{"compound": "trigonal Cd5ZnS4Se2", "space_group": "P3m1", "method": "PET-OMAD-S+D3(BJ) (machine-learned potential)", "Hill-averaged shear modulus G_H [GPa]": 15.82, "Young's modulus (Voigt–Reuss–Hill average) [GPa]": 43.78, "elastic modulus C11 [GPa]": 81.08, "elastic modulus C12 [GPa]": 52.63, "elastic modulus C13 [GPa]": 47.94, "elastic modulus C33 [GPa]": 107.4}
{"compound": "hexagonal V4ZnGeC2", "space_group": "P-6m2", "method": "PET-OMAD-S (machine-learned potential)", "Hill-averaged shear modulus G_H [GPa]": 95.55, "Young's modulus (Voigt–Reuss–Hill average) [GPa]": 240.5, "elastic modulus C11 [GPa]": 286.8, "elastic modulus C12 [GPa]": 102.6, "elastic modulus C13 [GPa]": 116.4, "elastic modulus C33 [GPa]": 251.5}
{"compound": "tetragonal AgZnPO4 (silver zinc phosphate)", "space_group": "I-4", "method": "SevenNet-0 (machine-learned potential)", "Hill-averaged shear modulus G_H [GPa]": 17.56, "Young's modulus (Voigt–Reuss–Hill average) [GPa]": 48.54, "elastic modulus C11 [GPa]": 98.42, "elastic modulus C12 [GPa]": 54.37, "elastic modulus C13 [GPa]": 60.59, "elastic modulus C33 [GPa]": 74.38}
{"compound": "orthorhombic GaAl5P6", "space_group": "C222", "method": "DFT-r2SCAN", "Hill-averaged shear modulus G_H [GPa]": 53.05, "Young's modulus (Voigt–Reuss–Hill average) [GPa]": 133.2, "Poisson's ratio from the Hill-averaged bulk and shear moduli": 0.255, "Vickers hardness (empirical model) [GPa]": 8.011, "isotropic aggregate V_P [km s⁻¹]": 7.817}